compound & space group & functional & remark & E_f [eV atom⁻¹] & measured \\
\hline
IrAu7 & Fm-3m, #225 & mBEEF & - & 0.19 & - \\
zinc-blende mercury selenide & F-43m, #216 & SCAN & doubtful: it includes the strain energy of another functional's geometry & -0.22 & formation enthalpy = -59.5 kJ/mol (298 K) \\
Ni5GeAs & P4/mmm, #123 & PBEsol & - & -0.30 & - \\
C2ZnN2Se2 & P21/c, #14 & HSE06+D3(BJ) & doubtful: it includes the strain energy of another functional's geometry & 0.28 & - \\
In4Al2P3As3 & P3m1, #156 & optB88-vdW & doubtful: it includes the strain energy of another functional's geometry & -0.33 & - \\
Fe2Co3Pt4 & C2/m, #12 & HSE06 & doubtful: it includes the strain energy of another functional's geometry & -0.42 & - \\
C6H8Ga2O4 & P-1, #2 & r2SCAN+D3(BJ) & - & -0.63 & - \\
ScTi4In5 & P4/mmm, #123 & r²SCAN & doubtful: it includes the strain energy of another functional's geometry & -0.32 & - \\
TaW5Ti & Fmm2, #42 & r2SCAN+rVV10 & doubtful: it includes the strain energy of another functional's geometry & -0.04 & - \\
CaSnS2 & P4/mmm, #123 & HSE06 & - & -1.32 & - \\
BeCd6S7 & R3 & HSE06 & - & -0.78 & - \\
TiNi7 & P-6m2, #187 & MS-B86bl & - & -0.16 & - \\
NiZn2In & P63/mmc, #194 & PBEsol & - & -0.09 & - \\
BaOsSbO6 & P312, #149 & LDA & doubtful & -1.97 & - \\
W3TaSi8 & Cmmm, #65 & r²SCAN & - & -0.32 & - \\
La2S2Te & Immm, #71 & r²SCAN & - & -2.29 & - \\
Ta2PdNiSi4 & Pm, #6 & PBEsol & - & -0.41 & - \\
Ni5Cu3 & Cmmm, #65 & MACE-MPA-0 (machine-learned potential) & - & 0.04 & - \\
BaPd & Pnma, #62 & r²SCAN & doubtful: it includes the strain energy of another functional's geometry & -0.57 & - \\
KRuO3 & Pm-3m, #221 & RPA@r2SCAN & - & -1.21 & - \\
AcCuF6 & R-3m, #166 & PBEsol & not the ground state & -2.78 & - \\
Cu5NiAl6 & Cmmm, #65 & r²SCAN & - & -0.29 & - \\
PdTi7Ge4 & P-3m1, #164 & optPBE-vdW & doubtful: it includes the strain energy of another functional's geometry & -0.51 & - \\
KHgS & C2/m & MACE-MPA-0 (machine-learned potential) & - & -0.63 & - \\
HgCd2SnS4 & Cmmm, #65 & SCAN & doubtful: it includes the strain energy of another functional's geometry & -0.44 & - \\
Pt2PbSi2 & P63/mmc, #194 & PBEsol & - & -0.45 & - \\
Ta2RhNi8 & C2/m, #12 & r²SCAN & - & -0.22 & - \\
InZr4SnN4 & Cm, #8 & BEEF-vdW & doubtful: it includes the strain energy of another functional's geometry & -0.88 & - \\
ordered In0.75Al0.25P0.75As0.25 & P3m1, #156 & HSE06 & doubtful: it includes the strain energy of another functional's geometry & -0.40 & - \\
ZrAg3 & Pm-3m, #221 & r2SCAN+rVV10 & - & 0.22 & - \\
Sr2PbSnO & P4/mmm, #123 & MS1 & - & -1.22 & - \\
Ta6PdSn & P3 & r2SCAN+SOC & doubtful: it includes the strain energy of another functional's geometry & -0.09 & - \\